Task: estimate the PBEsol result for WGeSi₂O₈ (Pmmm, orthorhombic).
Answer: DOS near EF (about ±0.4 eV) 0.232 states/eV per atom

Q: What does PBEsol give for Ba₃Sr₃Mn₂N₆ (P6̄, hexagonal)?
A: The DOS near EF (about ±0.4 eV) is 0.461 states/eV per atom, the near-EF spin polarization is 54.19 % and the largest single-site spin moment (m_max) is 1.060 μ_B.

Task: estimate the PBE result for GaNbC₂ (P3m1, trigonal).
Answer: DOS near EF (about ±0.4 eV) 0.305 states/eV per atom

Task: estimate the LDA result for VPt₃Te₈ (P2/m, monoclinic).
Answer: DOS near EF (about ±0.4 eV) 0.509 states/eV per atom, near-EF spin polarization 35.22 % and largest single-site spin moment (m_max) 1.676 μ_B

Task: estimate the PBE result for Ni (spins alternating (001) planes) (remark: doubtful).
Answer: DOS near EF (about ±0.4 eV) 2.146 states/eV per atom

Task: estimate the r2SCAN result for CdCo5O6 (P3m1) (at 8 GPa).
Answer: DOS near EF (about ±0.4 eV) 0.208 states/eV per atom, near-EF spin polarization -73.23 % and largest single-site spin moment (m_max) 2.627 μ_B

Task: estimate the PBE+D3(BJ) result for W₂MoReS₈ (P6̄m2, hexagonal) (+2% biaxial strain in the (0001) plane).
Answer: DOS near EF (about ±0.4 eV) 0.269 states/eV per atom, strain energy per atom 8.397 meV/atom and half-trace of the in-plane stress tensor (compression negative) 3.933 GPa

Task: estimate the revPBE result for V₃Ga₂N (P4₁32, cubic).
Answer: DOS near EF (about ±0.4 eV) 0.621 states/eV per atom

Q: What does PBEsol give for MnFeNi₂ (Imm2, orthorhombic) (+1.5% biaxial strain in the (001) plane, other dimensions held)?
A: The DOS near EF (about ±0.4 eV) is 1.382 states/eV per atom, the largest single-site spin moment (m_max) is 2.449 μ_B, the strain energy per atom is 6.168 meV/atom and the half-trace of the in-plane stress tensor (compression negative) is 5.832 GPa.

Q: What does PBEsol give for Ba₃HfSn₂S₉ (Cmmm, orthorhombic) (remark: doubtful)?
A: The DOS near EF (about ±0.4 eV) is 0.217 states/eV per atom.

Q: What does rSCAN give for TaHfW2N4 (Cm)?
A: The DOS near EF (about ±0.4 eV) is 0.256 states/eV per atom.

Task: estimate the PBE result for PtCo₇Ge₇Si (Cm, monoclinic) (-2% biaxial strain in the (010) plane) (remark: doubtful).
Answer: DOS near EF (about ±0.4 eV) 0.606 states/eV per atom

Q: What does PBEsol give for ordered NbAs₀.₅P₀.₅ (Cm, monoclinic) (+2% uniaxial strain along [001])?
A: The DOS near EF (about ±0.4 eV) is 0.271 states/eV per atom, the strain energy per atom is 4.291 meV/atom and the uniaxial normal stress (compression negative) is 4.310 GPa.

Task: estimate the PBE result for Hf₃NbO₈ (P4̄m2, tetragonal) (-0.8% biaxial strain in the (110) plane) (remark: doubtful: the average over energy may be far from the value at the Fermi level itself, and can even change the other way).
Answer: DOS near EF (about ±0.4 eV) 0.262 states/eV per atom

Q: What does r2SCAN give for HfNb₇C₂N₆ (Pmm2, orthorhombic) (-3.6% biaxial strain in the (100) plane, other dimensions held)?
A: The DOS near EF (about ±0.4 eV) is 0.382 states/eV per atom, the strain energy per atom is 80.04 meV/atom and the half-trace of the in-plane stress tensor (compression negative) is -35.44 GPa.

Task: estimate the PBE result for ThCr2Si2-type BaCo2As2 (I4/mmm) (spins alternating (100) planes).
Answer: DOS near EF (about ±0.4 eV) 0.860 states/eV per atom, largest single-site spin moment (m_max) 0.000 μ_B and relative energy (reference: run with ferromagnetic initial moments) 16.81 meV per Co atom